RPBE//rev-vdW-DF2 gives TiF adsorbed on Si-terminated C54-TiSi2(111) (remark: the same calculation in rev-vdW-DF2 missed its lab check) a formation energy relative to Ti(s), HF(g) and H2(g) of -2.27 eV.
optB88-vdW//rev-vdW-DF2 predicts that BF2 on the (111) surface of rhodium (remark: the same calculation in rev-vdW-DF2 missed its lab check) has an E_f [HF(g)/BH3(g)/H2(g) reference] of -3.60 eV.
optB88-vdW//rev-vdW-DF2 predicts that adsorbed CH on NiSi(111) (mixed Ni/Si termination, 13.0 Si/nm² preadsorbed) (in-plane cell area 1.16 nm²) (remark: the same calculation in rev-vdW-DF2 missed its lab check on clean surfaces) has an E_form using CH4 gas and H2 gas as references of 0.98 eV and a change in E_ads with respect to the pristine surface (positive = less strongly bound) of 0.03 eV.
r²SCAN+rVV10//rev-vdW-DF2 gives CHCHCCHO on the (10-15) surface of ruthenium (remark: the same calculation in rev-vdW-DF2 missed its lab check) an E_f [CH4(g)/H2O(g)/H2(g) reference] of 3.44 eV.
r²SCAN+rVV10//rev-vdW-DF2 gives cyclo[C(CH2CH3)CH2CH2CH2CHCH] adsorbed on Mo(111) (remark: the same calculation in rev-vdW-DF2 missed its lab check) an E_form using CH4 gas and H2 gas as references of 5.57 eV.
RPBE//rev-vdW-DF2 predicts that CCHCHCCCHO on the (211) surface of iridium (remark: the same calculation in rev-vdW-DF2 missed its lab check) has an E_f [CH4(g)/H2O(g)/H2(g) reference] of 8.70 eV.
rev-vdW-DF2 gives Al(CH3CH(CH2)CH3)(CH3) adsorbed on Al-terminated Al3Ti(110) (remark: this method missed its lab check; some starts fell apart, so it may be short-lived) a formation energy relative to Al(s), CH4(g) and H2(g) of 2.27 eV.
optB88-vdW//rev-vdW-DF2 gives AlFI/CoAl(110) with mixed Al/Co termination (remark: the same calculation in rev-vdW-DF2 missed its lab check; a bond is so stretched that an adsorbate may be little more than its pieces; some starts fell apart, so it may be short-lived) a formation energy relative to Al(s), HF(g), HI(g) and H2(g) of -4.90 eV.